First-principles data

Task: estimate the transition-state theory on optB88-vdW//r2SCAN+rVV10 result for bis(ethylcyclopentadienyl)ruthenium adsorbed on a full inhibitor layer of (dimethylamino)dimethyl(3,3,3-trifluoropropyl)silane (bound by SiMe2(C2H4CF3)(NMe2) + H* → SiC5H10F3* + C2H7N; 0.7 per nm²) on methylated amorphous SiO2 with 2.8 Si-CH3/nm² and 1.4 OH/nm² (model of SiOCH) (1.45 nm² cell, gas at 10 Pa) (remark: not checked against measurements; one patch of a glass that a learned potential made; the slab may have a lower form; with estimated vibrations).
Answer: log10 of the equilibrium fractional coverage by the intact molecule, ignoring reactions (250 °C) -5.5

Q: What does transition-state theory on optB88-vdW//r2SCAN+rVV10 give for (cyclopentadienyl)tris(dimethylamido)hafnium adsorbed on a full inhibitor layer of trichloro(propyl)silane (bound by Si(nPr)Cl3 → SiC3H7* + 3 Cl*; 1.3 per nm²) on bare W(110) slab (1.48 nm² cell, gas at 10 Pa) (remark: not checked against measurements; the inhibitors move aside, over an unknown barrier; with estimated vibrations)?
A: The log10 of the equilibrium fractional coverage by the intact molecule, ignoring reactions (250 °C) is -8.2.

Task: estimate the transition-state theory on optB88-vdW//r2SCAN+rVV10 result for bis(tert-butylimido)bis(dimethylamido)molybdenum adsorbed on a full inhibitor layer of bis(dimethylamino)dimethylsilane (bound by SiMe2(NMe2)2 + H* → SiC4H12N* + C2H7N; 1.8 per nm²) on amorphous Al2O3 with 7.2 OH/nm² (1.11 nm² cell, gas at 10 Pa) (remark: not checked against measurements; crowded by its periodic images; one patch of a glass that a learned potential made; the slab has a lower form; with estimated vibrations).
Answer: log10 of the equilibrium fractional coverage by the intact molecule, ignoring reactions (250 °C) -7.4

Task: estimate the transition-state theory on rev-vdW-DF2//r2SCAN+rVV10 result for H2 adsorbed on a full inhibitor layer of butylphosphonic acid (bound by BuPO3H2 + OH* → PC4H10O3* + H2O; 3.3 per nm²) on amorphous HfO2 with 6.7 OH/nm² (1.19 nm² cell, gas at 10 Pa) (remark: r2SCAN+rVV10 missed its lab check on layers' densities and losses; one patch of a glass that a learned potential made).
Answer: log10 of the equilibrium fractional coverage by the intact molecule, ignoring reactions (250 °C) -6.5

Q: What does transition-state theory on rev-vdW-DF2//r2SCAN+rVV10 give for (cyclopentadienyl)tris(dimethylamido)hafnium adsorbed on a full inhibitor layer of butyltrihydroxysilane (bound by Si(nBu)(OH)3 + NH2* → SiC4H11O3* + NH3; 3.4 per nm²) on amorphous Si3N4 with 4.3 NH2 and 4.3 NH per nm² (1.16 nm² cell, gas at 10 Pa) (remark: not checked against measurements; one patch of a glass that a learned potential made; the slab has a lower form; with estimated vibrations)?
A: The log10 of the equilibrium fractional coverage by the intact molecule, ignoring reactions (250 °C) is -10.1.

Task: estimate the transition-state theory on r2SCAN+rVV10 result for bis(tert-butylimido)bis(dimethylamido)molybdenum adsorbed on bare Ru(0001) slab (1.57 nm² cell, gas at 10 Pa).
Answer: log10 of the equilibrium fractional coverage by the intact molecule, ignoring reactions (250 °C) 0.0